Simulation summary

compound, system, functional, remark, result
gaseous RuF2Cl2, name: dichlorodifluororuthenium, ωB97M-V//ωB97X-D3(BJ), not checked against measurements; a ground state's spin is unsure, VIE 10.63 eV; adiabatic ionisation energy 10.32 eV; EA_v 3.31 eV; adiabatic EA 4.65 eV
amorphous InGaZnO4, "O atom (neighbours Ga at 1.86 Å (which has 4 O), Zn at 1.98 Å (4 O), Zn at 2.24 Å (4 O), In at 2.25 Å (5 O); 2.43 Å from the defect) at an O vacancy (charge +2; the missing O was bonded to 2 In, 1 Ga and 1 Zn; nearest metals Ga at 2.1 Å, In at 2.4 Å, Zn at 2.6 Å, In at 2.8 Å and Zn at 3.2 Å), 1 eV broadening, energy scale calibrated to ZnO's measured peak", r2SCAN with half a core hole, not checked against measurements; a learned potential made the glass; includes a lasting rearrangement of the glass, "X-ray absorption cross-section σ at O K-edge peak 1 of 3 1.20 Mb; maximum cross-section σ_max of O K-edge absorption peak 2 of 3 0.86 Mb; σ_peak (O K-edge XAS, peak 3 of 3) 0.42 Mb"